Simulation summary

* Lu2S2BrCl (Pmm2): HSE06 calculated VBM–CBM gap 3.9 eV